Computed values

## hydroxylated (1̄11) face of monoclinic-phase HfO₂ bearing 2.3 terminal and 2.3 bridging OH groups per square nanometer, W atom (in C12H30N4W; bonded to 4 N, and to 2 O of the surface) of reacted W(NtBu)2(NMe2)2 (turned into C12H31N4OW (with OH from the slab, on Hf and O)), coverage = 0.57/nm2
r2SCAN on r2SCAN+rVV10 geometries results
remark: other products may be lower
net Bader charge of the tungsten atom in the ground state: 2.57 e
atoms-in-molecules (AIM) charge on W with the core vacancy present and its charge counted: 2.29 e
Bader electrons gained by the adsorbate upon core-hole creation (overestimates the charge transfer): 0.30